First-principles data

gaseous GaCl2(NHtBu), name: (tert-butylamido)dichlorogallium by ωB97X-D3(BJ) -> center-to-ligand Ga-Cl separation 2.127 Å, R_Ga–N 1.793 Å, ∠Cl–Ga–Cl 117 degrees, smallest Cl–Ga–N bond angle 119 degrees, largest chlorine–gallium–nitrogen bond angle 125 degrees
diamond-cubic Ge in Fd-3m, interstitial H, charge -1, no free-carrier scattering, 1e20 defects/cm³ by r2SCAN + T-matrix and Boltzmann transport (remark: this method missed its lab check on dopants that give free carriers) -> lattice thermal conductivity at 300 K with a boundary scattering length of 20 nm 7.35 W/m·K, lattice thermal conductivity at 300 K with a boundary scattering length of 100 nm 14.7 W/m·K, lattice thermal conductivity at 300 K with a boundary scattering length of 1000 nm 25.4 W/m·K
polar orthorhombic (Pca21) Hf0.5Zr0.5O2 with Lu on 12.5% of the cation sites and Nb on 12.5% of the cation sites, stress-free, one quasi-random Hf12Zr12Lu4Nb4O64 cell, uniform polarization reversal with the polar and spacer layers swapping roles by DFT (r2SCAN) (remark: not checked against measurements) -> ΔE(reversed − initial), same dopant site occupancy -5.2 meV per formula unit, switched charge density along c divided by two (Ps) 51.2 μC/cm²
reaction Hhfac* → hfac* + H* on Cu(111), Hhfac: hexafluoroacetylacetone (enol), hfac: hexafluoroacetylacetonate by rev-vdW-DF2 (remark: not checked against measurements) -> reaction energy for separately adsorbed reactants and products -0.10 eV
gas-phase ion-pair formation e⁻ + Ir(CO)(CNMe) → Ir(CNMe)⁻ + CO⁺ + e⁻, CNMe: methyl isocyanide by CCSD(T)//ωB97X-D3(BJ) (remark: not checked against measurements; includes a large, rough spin-orbit shift) -> thermodynamic threshold (T = 0 K) 15.09 eV
amorphous InGaZnO_x (In/Ga/Zn molar ratio 5/1/3), Zn atom (bonded to 5 O; 3.84 Å from the defect) at an O vacancy (charge 0; the missing O was bonded to 3 In; nearest metals In at 2.0 Å, Zn at 2.2 Å, In at 2.4 Å, In at 2.5 Å and In at 2.9 Å) by DFT (r2SCAN) (remark: not checked against measurements; a learned potential made the glass; the structure isn't a minimum in HSE06; it may ionize in a larger cell; with the core hole its sign may differ) -> initial-state zinc 1s core-electron binding energy minus its mean value in the film without defects -0.02 eV, ΔEB(Zn 1s, initial state) with respect to the same site in the defect-free cell -0.01 eV
antipolar Pbca polymorph of Hf0.5Zr0.5O2 co-substituted with aluminum (3.12% of metal sites) and gallium (3.12% of metal sites) and compensated by oxygen vacancies (1.56% of oxygen sites), fully relaxed, single Hf15Zr15AlGaO63 SQS by DFT (PBEsol) (remark: not checked against measurements) -> shortest cell edge in the pseudocubic setting 4.995 Å, middle pseudocubic lattice parameter 5.054 Å, largest pseudocubic lattice parameter 5.210 Å
RuAl in Pm-3m, (2 2 -1) surface, unreconstructed, vicinal to (110), lowest-energy edge termination in PBEsol at midway chemical potentials, whose least coordinated atom is Al with 7 neighbours, with 0.5 more Al atoms per period than the crystal and its terraces would have by r2SCAN+rVV10 on rescaled PBEsol geometries (remark: not checked against measurements) -> vacuum work function 4.70 eV
beta-N4Si3, oxygen–oxygen defect pair (O_i–O_i), charge -1, C1 symmetry, local vibrational mode: the only one, mainly a stretch of N-N by DFT (r2SCAN) -> fraction of the mode's kinetic energy localized on the defect's N atom 0.56, mode kinetic energy fraction on N at 1.37 Å from the defect's N 0.38, fractional contribution to the mode kinetic energy from a Si neighbour 1.59 Å away from the O of the defect 0.04, inclination to the c axis of the motion of the nitrogen atom in the defect 84 degrees
gaseous Mo(C2H4)(CO)5⁻, doublet, in loosely held pieces, anion of: pentacarbonyl(ethylene)molybdenum by ωB97X-D3(BJ) -> zero point energy (ZPE) 2.496 eV
hcp Ru (11-21)[1-100] symmetrical tilt grain boundary containing S, occupying Ru lattice sites, 1.19 solutes per nm² by LAK + Landauer transport (remark: the same calculation in r2SCAN missed its lab check on pure metals' clean boundaries; may not be converged) -> change in specific resistance relative to the clean grain boundary 0.128 fΩ m², resistance–area product (RA) 0.526 fΩ m², mean probability of electron backscattering at the interface 45.2 %, areal Landauer conductance 0.8598 ×10¹⁵ S/m²
amorphous Ta2O5 with 4.7 OH/nm², reaction HfCp(OMe)3 → Hf(C5H5)(OMe)2* + OMe* (HfCp(OMe)3 = (cyclopentadienyl)trimethoxohafnium), surface cell area 1.27 nm² by ωB97M-V//r2SCAN+rVV10 (remark: r2SCAN+rVV10 missed its lab check on barriers; crowded by its periodic images; includes a rearrangement of the surface; one patch of a glass that a learned potential made; the saddle may be that of another motion; the slab has a lower form) -> energy barrier with respect to the adsorbed state 0.77 eV
elementary step Co(CO)(NO)* → Co(CO)* + NO* on CoAl(110) with mixed Al/Co termination by rev-vdW-DF2 (remark: this method missed its lab check; the saddle has no imaginary mode on a rigid slab) -> activation energy from the adsorbed reactant 0.56 eV
an interstitial O2 molecule in amorphous In-Zn oxide (In:Zn = 2:1), charge 0, as a triplet O2 molecule, with O bonded to Zn at 2.18 Å, In at 2.62 Å, and O bonded to In at 2.59 Å by DFT (r2SCAN) (remark: a learned potential made the glass) -> O–O bond distance 1.222 Å, highest harmonic vibrational frequency of the defect atoms (host fixed) 1430 cm-1, ⟨q_Bader⟩ of those O atoms -0.11 e
a-In2O3, O atom (bonded to 3 In; 3.42 Å from the defect) at interstitial H (charge +1; as a hydroxyl; nearest metals In at 2.5 Å, In at 2.6 Å, In at 2.7 Å, In at 2.8 Å and In at 3.0 Å) by DFT (r2SCAN) (remark: not checked against measurements; a learned potential made the glass; without the cell's charged background, about 0.2 eV higher per unit of positive charge; with the core hole its sign may differ) -> initial-state oxygen 1s core-electron binding energy minus its mean value in the film without defects -0.06 eV, ΔEB(O 1s, initial state) with respect to the same site in the defect-free cell -0.10 eV
a-InGaZnO4 model prepared by cooling at 270 K/ps, Zn atom (bonded to 5 O; to 4 O without the defect; 2.97 Å from the defect) at interstitial H (charge -1; as H on metal; nearest metals Zn at 1.7 Å, Zn at 1.7 Å, Zn at 2.4 Å, Zn at 2.5 Å and Zn at 3.0 Å) by HSE06 on r2SCAN geometries (remark: such values missed their lab check; a learned potential made the glass; usually not the lowest form at this charge; the sign means little, as η is near 1) -> ⁶⁷Zn quadrupolar coupling constant C_Q -26.0 MHz